First-principles data

rev-vdW-DF2 predicts that P3Ta5 (space group #62) has a maximum phonon frequency without non-analytical term correction (NAC) of 452 cm-1, a phonon zero-point energy of 0.039 eV/atom and a molar vibrational entropy at 298 K (per mole of formula units) of 240.9 J/(mol K).

scalar-relativistic CCSD(T) gives an isolated system of one neutral sulfur atom and one neutral hafnium atom (lowest state found, E(AB) − E(A) − E(B)) (remark: not checked against measurements; lacks spin-orbit coupling, which matters here; less sure, as one determinant describes the pair poorly) an interaction potential at an internuclear distance of 1 Å of 123.9 eV and an interaction potential at an internuclear distance of 1.1 Å of 78.41 eV.